the gas-phase reaction [GaMe2(OAc)]2 → 2 GaMe2(OAc) was studied in ωB97M-V//PBE0-D3(BJ) (remark: not checked against measurements), where its Gibbs energy of reaction at 298 K and 1 bar equals 26 kJ/mol, its Gibbs energy of reaction at 500 K and 1 bar equals -12 kJ/mol and its Gibbs energy of reaction at 700 K and 1 bar equals -50 kJ/mol.
the gas-phase reaction AlMe2(NiPr2) → AlMe2(NHiPr) + propene was studied in ωB97M-V//PBE0-D3(BJ) (remark: not checked against measurements), where its Gibbs energy of reaction at 298 K and 1 bar equals -2 kJ/mol.
Within ωB97M-V//PBE0-D3(BJ), the gas-phase reaction Mn(Me-amd)2 + H2O → Mn(OH)(Me-amd) + HMe-amd (Me-amd: N,N'-dimethylacetamidinato) (remark: not checked against measurements) is found to have a Gibbs energy of reaction at 298 K and 1 bar of 27 kJ/mol, a Gibbs energy of reaction at 500 K and 1 bar of 16 kJ/mol and a Gibbs energy of reaction at 700 K and 1 bar of 3 kJ/mol.
the gas-phase reaction TaCl4(NHtBu) → TaCl4(NH2) + Me2C=CH2 was studied in ωB97M-V//PBE0-D3(BJ) (remark: not checked against measurements), where its Gibbs energy of reaction at 298 K and 1 bar equals 8 kJ/mol and its Gibbs energy of reaction at 500 K and 1 bar equals -30 kJ/mol.